Computed values

## In-Ga-Zn oxide (amorphous, 1:1:2 metal atomic ratio), In atom (bonded to 5 O at 2.02 to 2.61 Å), defect-free, quenched sample 8
LAK on r²SCAN geometries results
remark: such values missed their lab check, which had only other elements; a learned potential made the glass
¹¹⁵In quadrupole coupling C_Q (eQV_zz/h): -306 MHz

## perovskite SrZrO₃ supercell of 8 formula units with 1 Zr replaced by In and another 1 by Ta, lowest arrangement found, stress-free, space group P-1, pseudocubic axes a ≤ b ≤ c
PBEsol on r²SCAN+rVV10 geometries results
remark: this method missed its lab check
ion-clamped dielectric constant in the a direction: 4.63
high-frequency dielectric constant along b: 4.65
optical permittivity ε∞ along c: 4.65

## gas-phase protolysis SiCl(CH3)3 + CH3C(O)OH → Si(CH3)3(OC(CH3)(O)) + HCl
PW6B95-D3(BJ)//ωB97X-D3(BJ) results
remark: the same calculation in ωB97M-V missed its lab check on activation energies
enthalpic barrier at 298 K from infinitely separated reactants along the singlet reaction path: 88.4 kJ/mol

## OH-functionalized amorphous SiO₂ (4.1 groups/nm²), reaction O-H* + O-InEt2* → (O)2InEt* + C2H6 (later ligand exchange; following O-H* + InEt3 → O-InEt2* + C2H6; the grafted In is bonded to one O and one OH of the surface), 1.45 nm² cell
r²SCAN+rVV10 results
remark: one patch of a glass that a learned potential made
highest occupied level of the slab relative to the vacuum level before the reaction: -6.17 eV
vacuum-referenced LUMO level of the slab prior to the reaction: -1.53 eV
highest occupied level of the slab relative to the vacuum level after the reaction and removal of any gaseous product: -7.36 eV
slab ε_LUMO referenced to the vacuum level (after the step, any evolved gas removed): -2.10 eV

## (0001)-oriented wurtzite-phase ZnO, surface-hydroxylated to 5.6 bridging OH groups/nm², O atom (in C2H7GaNO; bonded to H and Ga) of the adsorbed product of the step O-Ga(NMe2)2* + H2O → O-Ga(NMe2)(OH)* + HNMe2 (earlier: Ga(NMe2)3 monomer binds at O-H and loses NMe2 as HNMe2), coverage 0.92 per nm²
HSE06 ΔSCF on r²SCAN+rVV10 geometries results
remark: not checked against measurements; the slab has an unscreened polarization field; the product may have lower forms
O 1s chemical shift referenced to the oxygen atom bonded to 2 H in the free H₂O molecule: -5.58 eV

## HfSiO4 (space group I41/amd), B on Si's site next to P on Si's site, charge 0, Cs symmetry, local vibrational mode: the 3rd highest of 6, in a phonon gap
HSE06 at r²SCAN's lattice results
remark: its lab check passed, but had no case like this
harmonic vibrational frequency: 839 cm-1

## second intermediate in the aqueous cleavage of the Si-O bond of SiF3-OSn(OH)3 (a cluster model of a silicate of Sn) by water (helped by H3PO4), 3 further explicit waters, etchant at 1 mol/L, associative path; at this point: adduct
ωB97M-V/SMD//B3LYP-D4 results
Si(central)–O(leaving) Wiberg index: 0.76
charge of the central Si in Knizia's intrinsic atomic orbital scheme: 1.98 e
IAO-derived partial atomic charge on the O being displaced: -1.03 e

## indium gallium oxide (amorphous, 1 In per 2 Ga), O atom (of a hydroxyl; neighbours Ga at 1.85 Å (which has 4 O), In at 2.35 Å (6 O), In at 2.49 Å (6 O); H at 1.013 Å; 1.01 Å from the defect) at interstitial H (charge +1; as a hydroxyl; nearest metals Ga at 2.4 Å, In at 2.8 Å, Ga at 2.8 Å, In at 3.0 Å and Ga at 3.1 Å), 1 eV broadening, energy scale calibrated to ZnO's measured peak
LAK with a full core hole on r²SCAN geometries results
remark: not checked against measurements; a learned potential made the glass
O K-edge absorption cross section at the 1st of 5 peaks: 0.87 Mb
absolute height of the 2nd of 5 peaks in the oxygen K-edge absorption spectrum: 0.93 Mb
maximum cross-section of the 3rd of 5 peaks in the O K-edge absorption spectrum: 1.23 Mb
maximum cross-section of the 4th of 5 peaks in the O K-edge absorption spectrum: 0.49 Mb
maximum cross-section of the 5th of 5 peaks in the O K-edge absorption spectrum: 0.38 Mb

## substitutional Mn on the Ru site of the Σ9(221)[1-10] symmetric tilt grain boundary in CsCl-type RuAl, 1.25 solute atoms per nm²
LDA + Landauer transport results
remark: the same calculation in r2SCAN missed its lab check on pure metals' clean boundaries; what a magnetic solute adds depends strongly on the functional; may not be converged
RA_↑: 1.89 fΩ m²
spin-down specific resistance: 2.01 fΩ m²

## the aqueous equilibrium [RuO(OH)4] + C2H5NO2 ⇌ [RuO3(C2H5NO2)(H2O)] + H2O, ligand, in any protonation state: glycinate
r²SCAN-D4/SMD//B3LYP-D4 with 12 explicit outer waters results
remark: not checked against measurements, and ωB97M-V/SMD's mean absolute error on binding constants is 2.5 log units; a structure keeps a stray imaginary mode
base-10 logarithm of the equilibrium constant at 25 °C: 2.8

## In-Ga-Zn oxide (amorphous, 2:3:1 metal atomic ratio), In atom (bonded to 5 O; to 4 O without the defect; 2.84 Å from the defect) at interstitial H (charge +1; as a hydroxyl; nearest metals Ga at 2.5 Å, In at 2.6 Å, In at 2.8 Å, In at 2.8 Å and In at 3.1 Å)
HSE06 on r²SCAN geometries results
remark: such values missed their lab check, which had only other elements; a learned potential made the glass; the sign means little, as η is near 1
¹¹⁵In quadrupole coupling C_Q (eQV_zz/h): -263 MHz

## reaction NiCp(NO)* → Ni(cyclo[CCHCHCHCH])(NO)* + H* on Ni/Si-terminated NiSi(111) precovered with 5.2 Cl per nm², 1.16 nm² cell
harmonic transition-state theory on rev-vdW-DF2 results
remark: this method missed its lab check on clean surfaces' barriers; the barrier may be too high, as the path starts above the reactants' lowest state; the layer rearranges into a higher form than its reference, and a lower one may exist; the search may have missed a lower arrangement of the layer; may be too fast, as any rise to the separated fragments isn't counted
common logarithm of the reaction probability per surface collision from the gas phase at 300 °C, layer blocking not included: -9.7